r²SCAN run on ZrPtZn2 [F-43m], (110) surface, 8.9 Å film finished: mean distance to the closest neighbouring atom = 2.637 Å, vertical distance between the film's topmost and bottommost nuclei = 8.104 Å, shortest nearest-neighbor distance = 2.614 Å
PBEsol run on Fe5Rh, (100) film, around 13 angstroms thick, outermost iron swapped out for copper finished: mean distance to the closest neighbouring atom = 2.452 Å, z_max − z_min of the atomic positions = 11.68 Å, minimum distance d_min from a substitution site to any atom in the rest of the slab = 2.458 Å
r²SCAN run on Ag4Al3(11-20) surface [R-3m, no. 166], film 5.8 angstroms in thickness finished: mean distance to the closest neighbouring atom = 2.704 Å, vertical distance between the film's topmost and bottommost nuclei = 4.187 Å, shortest nearest-neighbor distance = 2.651 Å
r²SCAN run on AlLaZn(010) surface [Pnma, no. 62], film 9.3 angstroms in thickness finished: mean distance to the closest neighbouring atom = 2.808 Å, vertical distance between the film's topmost and bottommost nuclei = 7.048 Å, shortest nearest-neighbor distance = 2.646 Å
PBEsol run on Cu3Ni8(100) surface [C2/m, no. 12], film 7.5 angstroms in thickness finished: mean distance to the closest neighbouring atom = 2.399 Å, vertical distance between the film's topmost and bottommost nuclei = 7.046 Å, shortest nearest-neighbor distance = 2.373 Å
PBEsol run on Ir2Ti3W, (110) film, parent-cubic {110} orientation, thickness of about 9 Å, with replacement of the outermost iridium by cobalt finished: mean distance to the closest neighbouring atom = 2.518 Å, z_max − z_min of the atomic positions = 6.466 Å, minimum distance d_min from a substitution site to any atom in the rest of the slab = 2.337 Å
PBEsol run on InMgPt, (110) film, around 11 angstroms thick, outermost indium swapped out for lead finished: mean distance to the closest neighbouring atom = 2.685 Å, z_max − z_min of the atomic positions = 9.391 Å, minimum distance d_min from a substitution site to any atom in the rest of the slab = 2.767 Å
r²SCAN run on SrZn3 [R-3m], (11-20) surface, 8.6 Å film finished: mean distance to the closest neighbouring atom = 2.711 Å, vertical distance between the film's topmost and bottommost nuclei = 6.853 Å, shortest nearest-neighbor distance = 2.531 Å
PBEsol run on La2IrPd [P21/m], (010) surface, 6.5 Å film finished: mean distance to the closest neighbouring atom = 2.846 Å, vertical distance between the film's topmost and bottommost nuclei = 4.290 Å, shortest nearest-neighbor distance = 2.767 Å
PBEsol run on Ag4Zn3 [I4/mmm], (100) surface, 7.6 Å film finished: mean distance to the closest neighbouring atom = 2.631 Å, vertical distance between the film's topmost and bottommost nuclei = 6.247 Å, shortest nearest-neighbor distance = 2.536 Å
HSE06 run on Na3LiWO5 [P-1], (110) surface, 8.7 Å film finished: mean distance to the closest neighbouring atom = 2.001 Å, vertical distance between the film's topmost and bottommost nuclei = 7.079 Å, shortest nearest-neighbor distance = 1.804 Å
r²SCAN run on AlSe2Y3(001) surface [Immm, no. 71], film 19.0 angstroms in thickness finished: mean distance to the closest neighbouring atom = 2.887 Å, vertical distance between the film's topmost and bottommost nuclei = 17.25 Å, shortest nearest-neighbor distance = 2.845 Å
r²SCAN run on AlCl5Y4(010) surface [C2/m, no. 12], film 3.7 angstroms in thickness finished: mean distance to the closest neighbouring atom = 2.721 Å, vertical distance between the film's topmost and bottommost nuclei = 4.249 Å, shortest nearest-neighbor distance = 2.644 Å
r²SCAN run on AlRu2Sc3(110) surface [P4/mmm, no. 123], film 9.1 angstroms in thickness finished: mean distance to the closest neighbouring atom = 2.714 Å, vertical distance between the film's topmost and bottommost nuclei = 7.090 Å, shortest nearest-neighbor distance = 2.602 Å
r²SCAN run on BaGaPt(100) surface [P4/nmm, no. 129], film 4.6 angstroms in thickness finished: mean distance to the closest neighbouring atom = 2.700 Å, vertical distance between the film's topmost and bottommost nuclei = 3.261 Å, shortest nearest-neighbor distance = 2.498 Å
HSE06 run on ordered Mg0.5Cd0.25Zn0.25Te(11-20) surface [R3m, no. 160], film 4.5 angstroms in thickness finished: mean distance to the closest neighbouring atom = 2.677 Å, vertical distance between the film's topmost and bottommost nuclei = 2.876 Å, shortest nearest-neighbor distance = 2.581 Å
r²SCAN run on Sr2Au3Ag [Cm], (010) surface, 7.1 Å film finished: mean distance to the closest neighbouring atom = 2.911 Å, vertical distance between the film's topmost and bottommost nuclei = 4.937 Å, shortest nearest-neighbor distance = 2.730 Å
r²SCAN run on Mo2Ta(110) surface [P4/mmm, no. 123], film 4.5 angstroms in thickness finished: mean distance to the closest neighbouring atom = 2.605 Å, vertical distance between the film's topmost and bottommost nuclei = 2.162 Å, shortest nearest-neighbor distance = 2.545 Å
HSE06 run on AgBr6Cs2Cu(100) surface [I4/mmm, no. 139], film 11.1 angstroms in thickness finished: mean distance to the closest neighbouring atom = 2.671 Å, vertical distance between the film's topmost and bottommost nuclei = 10.90 Å, shortest nearest-neighbor distance = 2.321 Å
PBEsol run on CoGa2Mg, (010) film, about 7 Å thick, orientation given in the ordered crystal's axes, with aluminum in place of the outermost gallium finished: mean distance to the closest neighbouring atom = 2.418 Å, z_max − z_min of the atomic positions = 6.754 Å, minimum distance d_min from a substitution site to any atom in the rest of the slab = 2.295 Å
r²SCAN run on AgIn4La5(101) surface [P4/mmm, no. 123], film 10.9 angstroms in thickness finished: mean distance to the closest neighbouring atom = 3.246 Å, vertical distance between the film's topmost and bottommost nuclei = 10.41 Å, shortest nearest-neighbor distance = 3.097 Å
r²SCAN run on InRh2Sn(100) surface [I4/mmm, no. 139], film 4.4 angstroms in thickness finished: mean distance to the closest neighbouring atom = 2.765 Å, vertical distance between the film's topmost and bottommost nuclei = 2.545 Å, shortest nearest-neighbor distance = 2.751 Å
r²SCAN run on WPt5Cu4 [P4/mmm], (110) surface, 3.9 Å film finished: mean distance to the closest neighbouring atom = 2.581 Å, vertical distance between the film's topmost and bottommost nuclei = 2.092 Å, shortest nearest-neighbor distance = 2.552 Å
r²SCAN run on In4Ni3(001) surface [C2/m, no. 12], film 14.7 angstroms in thickness finished: mean distance to the closest neighbouring atom = 2.563 Å, vertical distance between the film's topmost and bottommost nuclei = 12.93 Å, shortest nearest-neighbor distance = 2.481 Å